DFT results

sX-LDA predicts that LaAlPAs (#160) has a calculated band gap of 1.5 eV.

GFN1-xTB (tight binding) gives B5N4P (#82) (+0.8% uniaxial strain parallel to [001]) a calculated band gap of 5.8 eV.

HSE12s+SOC gives Hf2Zr3Zn (#123) a calculated band gap of 0.0 eV.

HISS gives MgSc2SnO6 (#146) a calculated band gap of 6.6 eV.

DFT (r2SCAN) predicts that AgSnF6 (#2) has a calculated band gap of 0.0 eV.

hybrid DFT (HSE06) gives RbIrS2 (#166) a calculated band gap of 2.3 eV.

HSEsol+SOC predicts that HfTiNS (#186) has a calculated band gap of 0.0 eV.

hybrid DFT (HSE06) predicts that Ag2Zn2TeO6 (#12) has a calculated band gap of 2.0 eV.

DFT (LDA) gives MoSbBi (I4/mmm) (at 4 GPa) a calculated band gap of 0.0 eV.

HISS predicts that Ti6CoCuRh4 (#139) has a calculated band gap of 0.0 eV.

DD-r2SCANH gives RbPbIrH6 (#156) a calculated band gap of 3.5 eV.

AM05 gives CoMn7 (Fm-3m) (on the lattice of CoNi7) a calculated band gap of 0.0 eV.

hybrid DFT (HSE06) gives Hf3MoC4 (#221) a calculated band gap of 0.0 eV.

PBE0 gives Na2AgCl3 (#71) a calculated band gap of 4.7 eV.

HISS predicts that Cd4Hg2S3TeSe2 (#8) ((001) in-plane biaxial strain of -1.2%) has a calculated band gap of 1.0 eV.

optB86b-vdW predicts that Li2MgGeTe4 (I-4) (-1% biaxial strain in the (001) plane) has a calculated band gap of 1.2 eV.

hybrid DFT (HSE06) predicts that SnGe2STe2 (P3m1) has a calculated band gap of 0.8 eV.

HISS gives ordered Rb0.5K0.5BrF (#63) ((100) in-plane biaxial strain of +3%) a calculated band gap of 3.9 eV.

HISS predicts that Nb4MoAl (#123) has a calculated band gap of 0.0 eV.

hybrid DFT (HSE06) predicts that zinc thiogallate (#111) has a calculated band gap of 3.1 eV.

hybrid DFT (HSE06) predicts that ordered Cd0.4Zn0.6Se (#119) has a calculated band gap of 1.9 eV.

PBEsol0 gives NaLiS (F-43m) a calculated band gap of 4.8 eV.

DFT (r2SCAN) gives Mn2GeS4 (#121) (remark: doubtful: it relaxed to a cell whose proportions differ from the given one's by over 8%) a calculated band gap of 2.1 eV.

optB88-vdW predicts that Y2ScAl6 (#191) (at the lattice parameters of Y2ScGa6) has a calculated band gap of 0.0 eV.

HSE06+D3(BJ) gives 1T-niobium diselenide (under an applied pressure of 2 GPa) a calculated band gap of 0.0 eV. Experiment gives NbSe2 (trigonal prismatic polymorph) at ambient pressure a band gap of 0 eV (a metal, no gap).

DFT (LDA) gives MgZr2Au3 (#123) (at the lattice parameters of MgTi2Au3) a calculated band gap of 0.0 eV.

vdW-DF2 gives gold a calculated band gap of 0.0 eV. In experiments on it, the band gap is 0 eV (a metal, no gap).

hybrid DFT (HSE06) predicts that YC6 (#166) (at the lattice parameters of CaC6) has a calculated band gap of 0.0 eV.

hybrid DFT (HSE06) predicts that Mg2HgZnTe4 (Pmm2) (on the lattice of Cd2HgZnTe4) has a calculated band gap of 1.7 eV.

DFT (r2SCAN) predicts that WCoPt (#44) (+2% uniaxial strain parallel to [010]) has a calculated band gap of 0.0 eV.

DFT (PBEsol) gives ordered Mg0.5Cd0.25Zn0.25O (#8) ((001) in-plane biaxial strain of -0.5%) a calculated band gap of 1.3 eV.

r2SCANh gives Rb3ClI2 (P-3m1) a calculated band gap of 4.9 eV.